First-principles data

We ran ωB97X-D3(BJ) on gaseous SiF(OH)⁺ (doublet, cation of: fluoro(hydroxo)silicon) and found that its vibrational zero-point energy is 0.447 eV.
When gaseous AgCl(CNMe)⁻ (doublet, anion of: chloro(methyl isocyanide)silver) is calculated with ωB97X-D3(BJ), the vibrational zero-point energy is 1.262 eV, the lowest harmonic vibrational frequency is 54 cm⁻¹ and the highest harmonic vibrational frequency is 3098 cm⁻¹.
When gaseous CoBr(CO)2 (name: bromodicarbonylcobalt) is calculated with ωB97X-D3(BJ), the vibrational zero-point energy is 0.432 eV, the lowest harmonic vibrational frequency is 36 cm⁻¹ and the highest harmonic vibrational frequency is 2232 cm⁻¹.
We ran ωB97X-D3(BJ) on gaseous GeMe3(OSiMe3)⁺ (doublet, cation of: trimethyl(trimethylsiloxy)germane) and found that its vibrational zero-point energy is 6.111 eV.
When gaseous CrO2HEt⁻ (doublet, rearranged, anion of: ethylhydridodioxochromium) is calculated with ωB97X-D3(BJ), the vibrational zero-point energy is 2.107 eV.
We ran ωB97X-D3(BJ) on gaseous MoCl (name: molybdenum monochloride) and found that its vibrational zero-point energy is 0.024 eV and its harmonic wavenumber (ω_e) is 379 cm⁻¹.
We ran ωB97X-D3(BJ) on gaseous SF2⁺ (doublet, cation of: sulfur difluoride) and found that its vibrational zero-point energy is 0.152 eV.
When gaseous Zn(NMe2)2⁻ (doublet, anion of: bis(dimethylamido)zinc) is calculated with ωB97X-D3(BJ) (remark: the ion is at best metastable), the vibrational zero-point energy is 4.355 eV.
When gaseous WF5(NEtMe) (name: (ethylmethylamido)pentafluorotungsten) is calculated with ωB97X-D3(BJ), the vibrational zero-point energy is 3.370 eV.
We ran ωB97X-D3(BJ) on gaseous SiCl3(NiPr2)⁺ (doublet, cation of: trichloro(diisopropylamino)silane) and found that its vibrational zero-point energy is 5.523 eV.
When gaseous MgMe(OH)⁻ (doublet, anion of: hydroxo(methyl)magnesium) is calculated with ωB97X-D3(BJ), the vibrational zero-point energy is 1.246 eV, the lowest harmonic vibrational frequency is 46 cm⁻¹ and the highest harmonic vibrational frequency is 3940 cm⁻¹.
When gaseous InMe(OAc)⁻ (singlet, anion of: (acetato)(methyl)indium) is calculated with ωB97X-D3(BJ), the vibrational zero-point energy is 2.291 eV.